At the r2SCAN ΔSCF level, an O atom (neighbours In at 2.16 Å (which has 6 O), In at 2.19 Å (6 O), In at 2.20 Å (4 O), In at 2.24 Å (6 O); 3.47 Å from the defect) at interstitial H (charge -1; as H on metal; nearest metals Zn at 1.8 Å, In at 1.8 Å, In at 2.6 Å, In at 3.2 Å and Ga at 3.3 Å) in amorphous InGaZnO4 (remark: not checked against measurements; a learned potential made the glass; usually not the lowest form at this charge; includes a lasting rearrangement of the glass; without the cell's charged background, about 0.2 eV higher per unit of positive charge) shows an O 1s BE shift vs. mean O BE of the defect-free film of -0.55 eV.
According to PBEsol ΔSCF on HSE06 geometries, an O atom (bonded to 2 Si at 1.65 to 1.66 Å with an angle of 156°; 1.9 Å from the defect's centre; at the interface) at a Si vacancy (charge 0; 0.6 Å into the Si from the interface) in a stack of SiO2 on Si(001) (model 3) (remark: atoms' shifts narrowly missed their lab check; one small model of the interface; includes a wider rearrangement of the stack; atoms move off their sites) has a change in the same atom's O 1s binding energy on introducing the defect of 0.11 eV, an initial-state O 1s binding energy shift relative to the same atom in the defect-free structure of 0.02 eV and a final-state component of the O 1s CLS vs. the same atom in the defect-free cell of 0.09 eV.